OH- and H-passivated Si(100)-2×1 (one of each per dimer, OH lining one side of the row and H the other), N atom (in a molecule with no bond to the surface; bonded to H and 2 C) of intact adsorbed imidazole, adsorption density 0.85 nm⁻² | r2SCAN on r2SCAN+rVV10 geometries (remark: the surface is metastable, as it has a lower form) | ground-state partial charge on N from Bader analysis -1.38 e | N Bader charge (core-hole state, incl. hole charge) -1.29 e | adsorbate Bader electron gain in the core-hole state (overstates charge transfer) 0.10
bare β-Si3N4(10-10), surface N atom (bonded to 4 Si; 1.9 Å below the adsorbate-free surface's top heavy atom; one of 2 alike) beside reacted InMe3 (split into CH3In (on N) and 2 × CH3 (on Si)), coverage 0.76 per nm² | r2SCAN on r2SCAN+rVV10 geometries (remark: other products may be lower) | ground-state partial charge on N from Bader analysis -2.29 e | N Bader charge (core-hole state, incl. hole charge) -1.75 e